{"compound": "RuO2", "space_group": "P42/mnm", "system": "(100) surface, 8.9 Å film", "method": "DFT (r2SCAN)", "E_vac − EF [eV]": 5.78, "expt.": "RuO2 (P42/mnm): work function = 4.9 eV"}
{"compound": "Ta2NbN3", "space_group": "P-62m, hexagonal", "system": "(10-10) slab, 4.5 Å thick film", "method": "optB88-vdW", "E_vac − EF [eV]": 4.52}
{"compound": "Hf3TiCN3", "space_group": "P4mm, tetragonal", "system": "(110) slab, 9.0 Å thick film", "method": "r2SCAN+rVV10", "E_vac − EF [eV]": 2.50}
{"compound": "ScOs2", "space_group": "P63/mmc", "system": "(10-10) surface, 4.5 Å film", "method": "DFT (r2SCAN)", "E_vac − EF [eV]": 3.85}
{"compound": "VCo2NiSi2", "space_group": "P21/m, monoclinic", "system": "(010) slab, 3.5 Å thick film", "method": "DFT-PBEsol", "E_vac − EF [eV]": 4.72}
{"compound": "EuGe2-type barium disilicide", "system": "(11-20) slab, 10.1 Å thick film", "method": "DFT (LDA)", "E_vac − EF [eV]": 3.39}
{"compound": "YNbPd", "space_group": "I4mm", "system": "(110) surface, 9.1 Å film", "method": "DFT-PBEsol", "E_vac − EF [eV]": 3.36}
{"compound": "VWN2", "space_group": "Imm2", "system": "(100) surface, 5.6 Å film", "method": "BLYP", "E_vac − EF [eV]": 4.23}
{"compound": "TaNb", "space_group": "Pm-3m", "system": "(110) surface, 9.3 Å film", "method": "RPBE", "E_vac − EF [eV]": 4.69}
{"compound": "Ti3SnS8", "space_group": "P-3m1, trigonal", "system": "nanosheet, 1 ML", "method": "PBE+rVV10L", "E_vac − EF [eV]": 6.04}
{"compound": "Mg4PdZn", "space_group": "C2/m, monoclinic", "system": "(100) slab, 15.2 Å thick film", "method": "DFT-PBE", "E_vac − EF [eV]": 3.25}
{"compound": "TaWMoP3", "space_group": "P3m1", "system": "(11-20) surface, 9.7 Å film", "method": "DFT (r2SCAN)", "E_vac − EF [eV]": 4.43}
{"compound": "monoclinic CoGe", "space_group": "C2/m", "system": "(100) surface, 16.9 Å film", "method": "DFT (r2SCAN)", "E_vac − EF [eV]": 4.53}
{"compound": "NiSi2", "space_group": "P-3m1", "system": "(0001) surface, 21.2 Å film", "method": "DFT-PBEsol", "E_vac − EF [eV]": 5.41, "expt.": "NiSi2 (Fm-3m): work function = 5.03 eV"}
{"compound": "Ti3In", "system": "(0001) film, about 7 Å thick, with Ga for the outermost In", "method": "DFT-PBEsol", "E_vac − EF [eV]": 4.31}
{"compound": "palladium ditelluride (PdTe2)", "system": "(10-10) slab, approximately 11 Å thick, with S on the outermost Te sites", "method": "DFT-PBEsol", "E_vac − EF [eV]": 5.29}